DFT results

crystal	space group	case	expt.	theory	remark	calculated band gap [eV]
tetragonal LaOPZn(100) slab	P4/nmm	t$_{film}$ = 6.0 Å	bulk LaOPZn (P4/nmm): band gap 1.5 eV (approximate)	r²SCAN	-	0.91
monoclinic ordered Ta$_{0.6}$Nb$_{0.4}$W	P2/m	-	-	optPBE-vdW	-	0.00
monoclinic GeHfNi$_2$SiTi	Cm	-	-	MS2	-	0.66
TaWSi4	P4/mmm	(110) surface, 9.1 Å film	-	MS0	-	0.00
tetragonal ordered Ta$_{0.5}$Nb$_{0.5}$C	I4$_1$/amd	-	-	PBEsol+SOC	-	0.00
MgBeC2N4	C222	-	-	HSE06	-	5.01
Mg2Ge3O8	C2/m	-	-	HSE06	-	5.38
BaO3	Aea2	(010) surface, 3.6 Å film	-	HSE06	-	3.77
SnGeSeTe	R3m	(11-20) surface, 6.3 Å film	-	HSE06@PBE	-	0.96
rhombohedral InSc$_2$Se	R$\bar{3}$m	-	-	HSE06	-	0.00
SrAgAlGa5	P4mm	-	-	HSE12s	-	0.00
orthorhombic O$_2$Ti(001) slab	Pnma	t$_{film}$ = 13.6 Å	bulk O2Ti (phase not stated): band gap 3.2 eV	HSEsol	-	4.07
IrIn2O6	Pnnm	-	-	HSE06	-	0.00
triclinic AsCl$_2$Hg$_3$P	P1	-	-	optB86b-vdW	-	0.99
TiS	I41md	(110) surface, 11.3 Å film	-	HISS	-	0.68
monoclinic Ag$_2$S$_5$Sr$_2$Zr(010) slab	C2/m	t$_{film}$ = 5.8 Å	-	GGA-PBEsol	doubtful: the gap is so narrow that the bands may be crossed or inverted	0.11
VInCsCl₆	No. 149	(11-20) facet, 13.0 Å thick film	-	LDA	not the ground state	0.28
tetragonal CuIn$_4$Ir	P4/mmm	-	-	HSE06	-	0.00
trigonal Nb$_2$S$_6$V	P$\bar{3}$1m	-	-	HSE06+D3(BJ)	-	0.00
K4ZnSb2	R-3m	(10-10) surface, 6.9 Å film	-	r2SCAN+D3(BJ)	-	0.00
LiAgAlGaS4	I-4	-	-	HSE06	-	3.53
tetragonal CaFeMnSi$_2$(100) slab	I$\bar{4}$m2	t$_{film}$ = 3.8 Å	-	HSE06	-	0.00
orthorhombic Ag$_{10}$MgSc	Imm2	-	-	r²SCAN	-	0.00
RuIr5	Cmmm	-	-	r2SCAN+SOC	-	0.00